Computed values

DFT-PBE gives HfSiC₂ [P6₃mc, #186] (under biaxial strain of +1% in the (0001) plane) an elastic strain energy of 2.623 meV atom⁻¹ and an average of the two in-plane principal stresses (tension taken as positive) of 3.130 GPa. MACE-MPA-0 (machine-learned potential) predicts that LaYAl₂O₆ [I4̄2m, #121] (uniaxial strain ε = -3% along [001]) has an elastic strain energy of 8.815 meV atom⁻¹ and a stress along the uniaxial loading direction (positive for tension) of -8.907 GPa.